| Formula | Space group | Case | Method | Remark | Surface energy σ [J m-2] |
|---|---|---|---|---|---|
| Hf2Ir | I4/mmm | (001) surface, 15.6 Å film | LDA | doubtful: it includes the strain energy of another functional's geometry | 2.28 |
| Tl2HgSnTe4 | I-42m | (100) surface, 4.2 Å film | PBEsol | - | 0.24 |
| As2 Hg1 | P$\bar{3}$m1, no. 164 | (11$\bar{2}$0) face, 5.5-Å-thick slab | r2SCAN | doubtful: it includes the strain energy of another functional's geometry | 0.33 |
| Ga1 Ir1 V1 | P$\bar{6}$2m, no. 189 | (10$\bar{1}$0) face, 6.2-Å-thick slab | PET-OMat-S (machine-learned potential) | - | 2.10 |